First-principles data

compound	symmetry	system	theory	remark	result
tetragonal BeGa2Te4	I-4	(001) plane strained biaxially by -1%	PET-OMat-S (machine-learned potential)	-	E(ε) − E(0) 1.147 meV atom⁻¹; mean in-plane stress σ∥ (positive = tensile) -0.638 GPa
cubic RbK2P	Pm-3m	-	PBEsol	-	volume 39 Å^3/atom
triclinic C15H15N3O2	P-1	1 GPa	HISS	-	electron effective mass 2.89 m_0
cadmium bromide	-	two-dimensional (2D) nanosheet	r2SCAN	-	average in-plane Young's modulus of the sheet 26.13 N/m
rhombohedral Ta4MoTe10	R3m	-	rev-vdW-DF2	doubtful: it includes the strain energy of another functional's geometry	E_f -0.3 eV per atom
monoclinic InScGe2O7	C2	in the unit cell of YScGe2O7	r2SCAN	-	electron effective mass 0.38 m_0
triclinic AlAu3O6	P-1	-	r2SCAN	-	E_f -1.0 eV per atom
Sn2Ge3S2Se3	R3m	-	PET-OMat-S (machine-learned potential)	-	volume 25 Å^3/atom
Sr2NbN3	C2/c	+2% biaxial strain in the (001) plane	PBEsol	-	volume 18 Å^3/atom
monoclinic Co3Pt2Cu2	C2/m	-	PBEsol	-	volume 12 Å^3/atom
VW7	P4/mmm	-	HSE12	-	theoretical band gap Eg 0.0 eV
tetragonal calcium thiogallate	I4/m	-	r2SCAN	-	E_f -1.2 eV per atom
Zr3Pb3C4Ge2	Pmm2	-	r2SCAN	-	electronic density of states near the Fermi level (within about 0.4 eV) 0.409 states/eV per atom
orthorhombic Mg5Ag6Pb	Immm	-	MS0	-	electronic density of states near the Fermi level (within about 0.4 eV) 0.257 states/eV per atom
ZrHg2Sb	I-4m2	-	PBEsol	-	density 11.74 g/cc; average nearest-neighbour interatomic distance 3.015 Å; cell parameter a 4.263 Å; unit-cell parameter c 9.556 Å; average nearest-neighbor distance at the 12-coordinate Hg site 3.139 Å
monoclinic Zn2Cd3SeTe4	Cm	-	r2SCAN	-	density 5.638 g/cc; average nearest-neighbour interatomic distance 2.634 Å; cell parameter a 14.73 Å; unit-cell parameter b 4.447 Å; unit-cell parameter c 10.90 Å; β angle of the conventional unit cell 119.3 deg
rhombohedral AlAgF6	R-3	-	WC	doubtful: a missing or small moment may come from starting with too little spin, or none	electronic density of states near the Fermi level (within about 0.2 eV) 1.315 states/eV per atom
tetragonal Mg3Cu4Al	I4/mmm	-	PBEsol	-	electronic density of states near the Fermi level (within about 0.2 eV) 0.241 states/eV per atom
C18H12Br4	P-1	-	r²SCAN+D3(BJ)	-	volume 13 Å^3/atom
monoclinic K2Cd2STeSe	Cm	(001) in-plane biaxial strain of +1.5%, no out-of-plane cell relaxation	PBEsol	-	E(ε) − E(0) 1.486 meV atom⁻¹; mean in-plane stress σ∥ (positive = tensile) 0.641 GPa
TlInTe	C2/m	-	LDA	-	electronic density of states near the Fermi level (within about 0.2 eV) 0.142 states/eV per atom
rhombohedral InAl2C	R-3m	-	PBEsol	-	E_f 0.0 eV per atom
tetragonal Cd4Sb2S	I4/mmm	-	PET-MAD-S 1.6 (machine-learned potential)	without LO-TO splitting	highest phonon wavenumber at q = 0 (without LO–TO splitting) 250 cm⁻¹
tetragonal Mn6ZnGeN2	P4/mmm	-	MACE-MPA-0 (machine-learned potential)	-	E_f -0.3 eV per atom